DFT results

Task: estimate the HSE06 result for a (100)-oriented film of Au2Cu8Si (around 13 Å in thickness, indices relative to the ordered structure's axes).
Answer: electronic density of states near the Fermi level (within about 0.2 eV) 0.236 states/eV per atom

Task: estimate the rev-vdW-DF2 result for a (0001)-oriented Hf6In2N surface (#164) (10.2 Å thick layer).
Answer: electronic density of states near the Fermi level (within about 0.2 eV) 1.231 states/eV per atom